Simulation summary

homoepitaxial Cu adatom at a close-packed step of Cu(100), Bi solute atoms sitting in every other site of the step edge by r2SCAN+rVV10 (remark: this method missed its lab check on metal adatoms; the added element's arrangement is assumed; one such structure, met by chance) -> adsorption energy vs. the gas-phase atom in the incorporated or restructured geometry -4.126 eV